According to r2SCAN+rVV10, BaTi(PO4)2 [C2/m] has a magnetic moment of 0.00 μ_B/atom.
At the DFT (PBEsol) level, the (001) surface of Ti5Pd25Te8 [I4/m] shows a specific surface energy of 0.10 J/m^2.